First-principles data

1. CaZn2P2 in #164: r²SCAN+rVV10 ΔEf -0.84 eV/atom
2. LiRh2Ge(100) surface in #225: DFT-r2SCAN γ_surf 2.05 J/m2
3. CuGeAsSe in Pca21: DFT-r2SCAN density 5.54 g/cm3, formation energy with respect to competing phases 7 meV/atom, cohesive energy of the solid 3.48 eV/atom
4. Lu5Si3N in #193: DFT-r2SCAN net spin moment 0.00 μB per atom